Calculated properties

clean (111) surface of copper, surface Cu atom (bonded to 9 Cu, and to Bi of the adsorbate; level with the adsorbate-free surface's top heavy atom; one of 3 alike) beside reacted BiCl3 (split into Bi (on Cu) and 3 × Cl (on Cu)), coverage 1.14 per nm² by r2SCAN ΔSCF on r2SCAN+rVV10 geometries (remark: its lab check passed, but had no case like this; other products may be lower) → binding energy of the Cu 2p3/2 photoemission line (zero at the Fermi level, calibrated using one measured line) 932.84 eV, ΔE$_{B}$(Cu 2p3/2) relative to the substrate line 0.04 eV, ΔBE_initial(Cu 2p3/2) vs. substrate peak 0.06 eV, final-state component of the Cu 2p3/2 CLS (referenced to the substrate line) -0.02 eV